Calculated properties

## ordered Zr$_{0.5}$Hf$_{0.5}$C in R$\bar{3}$m
r²SCAN results
lattice parameter a: 3.306 Å
unit-cell parameter c: 16.20 Å
density: 9.543 g/cm^3
mean distance to the closest neighbouring atom: 2.332 Å
smallest interatomic separation: 2.326 Å

## B1 PbSe, point defect Au$_{Pb}$, on 1 of 16 sublattice sites
GGA-PBE results
lattice parameter a: 6.169 Å
doped-site bond distance d$_{avg}$, averaged over the 6 nearest neighbours: 2.931 Å
ΔV$_{atom}$/V$_{atom}$: -2.077 %

## PbSnSTe in R3m
GGA-PBE results
lattice parameter a: 4.388 Å
unit-cell parameter c: 21.60 Å
density: 6.716 g/cm^3
mean distance to the closest neighbouring atom: 3.021 Å
smallest interatomic separation: 2.959 Å

## A-type La$_{2}$O$_{3}$, point defect F$_{O}$ (6-fold site), doped with 16.7% fluorine and biaxially strained by -1% in the (0001) plane
GGA-PBEsol results
lattice parameter a: 3.866 Å
unit-cell parameter c: 6.208 Å
doped-site bond distance d$_{avg}$, averaged over the 6 nearest neighbours: 2.783 Å
ΔV$_{atom}$/V$_{atom}$: 1.254 %

## Cu2ZnSnS4 in I-4, Sb substituting for Sn, 1 in 4
GGA-PBEsol results
lattice parameter a: 5.399 Å
unit-cell parameter c: 10.78 Å
doped-site bond distance d$_{avg}$, averaged over the 4 nearest neighbours: 2.538 Å
ΔV$_{atom}$/V$_{atom}$: 0.692 %

## NiAs-type NiBi in P6$_{3}$/mmc
GGA-PBEsol results
lattice parameter a: 4.098 Å
unit-cell parameter c: 5.182 Å
experiment: a = 4.07, c = 5.34 Å (NiAs type, 55 at% Ni)

## alpha-Si$_{3}$N$_{4}$, point defect Bi$_{Si}$ (site 1 of 2), on 1 of 12 sublattice sites
GGA-PBE results
lattice parameter a: 7.974 Å
unit-cell parameter c: 5.766 Å
doped-site bond distance d$_{avg}$, averaged over the 4 nearest neighbours: 2.149 Å
ΔV$_{atom}$/V$_{atom}$: 5.674 %

## TiTaC in Imma, Sc substituting for Ta, 6.25% Sc
GGA-PBEsol results
lattice parameter a: 6.094 Å
cell parameter along the b axis: 6.135 Å
unit-cell parameter c: 8.519 Å
doped-site bond distance d$_{avg}$, averaged over the 3 nearest neighbours: 2.216 Å
ΔV$_{atom}$/V$_{atom}$: 0.667 %

## calcite CaCO$_{3}$ in R$\bar{3}$c, point defect Cu$_{Ca}$, dopant: Cu, 16.7%
GGA-PBEsol results
lattice parameter a: 4.927 Å
unit-cell parameter c: 16.60 Å
doped-site bond distance d$_{avg}$, averaged over the 6 nearest neighbours: 2.145 Å
ΔV$_{atom}$/V$_{atom}$: -4.899 %

## Fe$_{3}$Ni$_{4}$ in R$\bar{3}$m, point defect Ga$_{Fe}$ (site 2 of 2), dopant: Ga, 8.33%
GGA-PBEsol results
lattice parameter a: 2.475 Å
unit-cell parameter c: 42.61 Å
doped-site bond distance d$_{avg}$, averaged over the 12 nearest neighbours: 2.487 Å
ΔV$_{atom}$/V$_{atom}$: 0.467 %

## Fe$_{3}$Pt$_{4}$Ni$_{5}$ in Pmmm, point defect Zn$_{Pt}$ (site 1 of 2), dopant: Zn, 12.5%
r²SCAN results
lattice parameter a: 3.662 Å
cell parameter along the b axis: 3.692 Å
unit-cell parameter c: 11.18 Å
doped-site bond distance d$_{avg}$, averaged over the 12 nearest neighbours: 2.614 Å
ΔV$_{atom}$/V$_{atom}$: -0.845 %

## Ga$_{3}$AsSb$_{2}$ in P3m1, point defect N$_{As}$, on 1 of 4 sublattice sites
GGA-PBE results
lattice parameter a: 4.230 Å
unit-cell parameter c: 10.34 Å
doped-site bond distance d$_{avg}$, averaged over the 4 nearest neighbours: 2.135 Å
ΔV$_{atom}$/V$_{atom}$: -4.519 %

## In$_{3}$P$_{2}$As in Cm, point defect Ru$_{In}$ (site 4 of 6), dopant: Ru, 16.7%
r²SCAN results
lattice parameter a: 15.33 Å
cell parameter along the b axis: 4.185 Å
unit-cell parameter c: 9.773 Å
doped-site bond distance d$_{avg}$, averaged over the 4 nearest neighbours: 2.320 Å
ΔV$_{atom}$/V$_{atom}$: -5.699 %

## ordered GaP$_{0.25}$As$_{0.75}$ in R3m, (0001) biaxial strain ε = -0.5% (a {111} plane of the underlying cubic structure)
GGA-PBE results
lattice parameter a: 4.001 Å
unit-cell parameter c: 39.44 Å

## GaAlNP in P3m1, point defect Pb$_{Al}$ (3-fold site), on 1 of 8 sublattice sites
GGA-PBEsol results
lattice parameter a: 3.546 Å
unit-cell parameter c: 11.59 Å
doped-site bond distance d$_{avg}$, averaged over the 3 nearest neighbours: 2.416 Å
ΔV$_{atom}$/V$_{atom}$: 3.866 %

## C15 TaV$_{2}$, point defect Hf$_{Ta}$, on 1 of 8 sublattice sites
r²SCAN results
lattice parameter a: 7.130 Å
doped-site bond distance d$_{avg}$, averaged over the 16 nearest neighbours: 3.013 Å
ΔV$_{atom}$/V$_{atom}$: 0.880 %

## HgMnO$_{3}$ in Pm$\bar{3}$m
GGA-PBE results
lattice parameter a: 3.803 Å

## TiAl2 in I41/amd, Pb substituting for Al (next to 6 Al and 6 Ti), 1 in 16
GGA-PBE results
lattice parameter a: 4.002 Å
unit-cell parameter c: 24.56 Å
doped-site bond distance d$_{avg}$, averaged over the 12 nearest neighbours: 2.928 Å
ΔV$_{atom}$/V$_{atom}$: 2.802 %

## γ-HMnO$_{2}$, point defect Cl$_{O}$ (3-fold site), on 1 of 16 sublattice sites
r²SCAN results
lattice parameter a: 5.446 Å
cell parameter along the b axis: 5.436 Å
unit-cell parameter c: 5.511 Å
average nearest-neighbor distance at the doped site: 1.936 Å
ΔV$_{atom}$/V$_{atom}$: 8.943 %

## C40 VSi$_{2}$ in P6$_{4}$22
GGA-PBEsol results
lattice parameter a: 4.523 Å
unit-cell parameter c: 6.316 Å
density: 4.768 g/cm^3
mean distance to the closest neighbouring atom: 2.470 Å
smallest interatomic separation: 2.463 Å
experiment: a = 4.571, c = 6.372 Å, density = 4.5 g/cm³ (hexagonal)

## ScCdInO$_{4}$ in R3m, point defect Pb$_{In}$, on 1 of 4 sublattice sites
DFT-LDA results
lattice parameter a: 3.440 Å
unit-cell parameter c: 27.57 Å
doped-site bond distance d$_{avg}$, averaged over the 6 nearest neighbours: 2.317 Å
ΔV$_{atom}$/V$_{atom}$: 1.950 %

## MnFe$_{2}$Al in R$\bar{3}$m
DFT-LDA results
lattice parameter a: 3.924 Å
unit-cell parameter c: 9.575 Å

## AlCu in P4/mmm, point defect Ag$_{Al}$, on 1 of 16 sublattice sites
GGA-PBE results
lattice parameter a: 2.943 Å
unit-cell parameter c: 3.115 Å
doped-site bond distance d$_{avg}$, averaged over the 12 nearest neighbours: 2.758 Å
ΔV$_{atom}$/V$_{atom}$: -0.340 %

## VMnAlB$_{2}$ in Amm2
GGA-PBEsol results
lattice parameter a: 2.934 Å
cell parameter along the b axis: 2.914 Å
unit-cell parameter c: 11.02 Å
density: 5.445 g/cm^3
mean distance to the closest neighbouring atom: 2.016 Å
smallest interatomic separation: 1.746 Å

## SnS$_{2}$, two-dimensional structure
GGA-PBE results
lattice parameter a: 3.699 Å
mean distance to the closest neighbouring atom: 2.598 Å
z$_{max}$ − z$_{min}$ of the atomic positions: 2.957 Å
mean separation ⟨d⟩ between sulfur and its 3 closest neighbors: 2.598 Å

## ordered In$_{0.5}$Al$_{0.5}$P in P3m1, point defect Zn$_{Al}$, dopant: Zn, 11.1%
GGA-PBEsol results
lattice parameter a: 3.986 Å
unit-cell parameter c: 6.588 Å
doped-site bond distance d$_{avg}$, averaged over the 4 nearest neighbours: 2.384 Å
ΔV$_{atom}$/V$_{atom}$: -0.446 %

## ordered LiCl$_{0.5}$Br$_{0.5}$ in P4/mmm, point defect Mg$_{Li}$ (next to 2 Br and 4 Cl), on 1 of 16 sublattice sites
GGA-PBE results
lattice parameter a: 3.807 Å
unit-cell parameter c: 5.459 Å
doped-site bond distance d$_{avg}$, averaged over the 6 nearest neighbours: 2.857 Å
ΔV$_{atom}$/V$_{atom}$: 3.918 %

## ordered Sn$_{0.5}$Si$_{0.5}$O$_{2}$ in P2, point defect Sb$_{Sn}$ (site 2 of 2), on 1 of 6 sublattice sites
GGA-PBE results
lattice parameter a: 5.864 Å
cell parameter along the b axis: 5.102 Å
unit-cell parameter c: 9.571 Å
doped-site bond distance d$_{avg}$, averaged over the 4 nearest neighbours: 1.964 Å
ΔV$_{atom}$/V$_{atom}$: 0.120 %

## GeSi$_{2}$N$_{4}$ in Pm
r²SCAN results
lattice parameter a: 7.742 Å
cell parameter along the b axis: 2.963 Å
unit-cell parameter c: 7.754 Å
conventional unit-cell parameter β: 119.8 deg

## WZ InP, point defect Pb$_{In}$, on 1 of 18 sublattice sites
r²SCAN results
lattice parameter a: 4.189 Å
unit-cell parameter c: 6.868 Å
doped-site bond distance d$_{avg}$, averaged over the 4 nearest neighbours: 2.708 Å
ΔV$_{atom}$/V$_{atom}$: 1.313 %

## ZrSn2S6 in C2/m
r2SCAN+D3(BJ) results
lattice parameter a: 13.37 Å
cell parameter along the b axis: 3.657 Å
unit-cell parameter c: 8.792 Å
density: 4.167 g/cm^3
mean distance to the closest neighbouring atom: 2.559 Å
conventional unit-cell parameter β: 105.0 deg

## NbAsP in C2/m, point defect W$_{Nb}$, dopant: W, 25%
GGA-PBE results
lattice parameter a: 9.062 Å
cell parameter along the b axis: 3.324 Å
unit-cell parameter c: 7.698 Å
doped-site bond distance d$_{avg}$, averaged over the 9 nearest neighbours: 2.652 Å
ΔV$_{atom}$/V$_{atom}$: -1.648 %